First-principles data

When a surface Hf atom (bonded to 5 F and 2 O, and to C of the adsorbate; 0.8 Å below the adsorbate-free surface's top heavy atom) beside intact adsorbed MgCp2 on fluorinated m-HfO₂(-111) at a coverage of 18.3 F atoms nm⁻² (coverage 0.76 per nm²) is calculated with PBEsol ΔSCF on r2SCAN+rVV10 geometries (remark: its lab check passed, but had no case like this; the surface is metastable, as it has a lower form; partly dissociated, with a bond stretched by over 18%; its calibration, in a metal, may not carry over; a bond of the surface opens; less sure, as electrons probably drifted into a level that the hole pulls down; less sure for a transition metal in a compound), the core-level Hf 4f7/2 binding energy (from the vacuum level of the adsorbate-free surface, calibrated to one measured line) is 24.76 eV.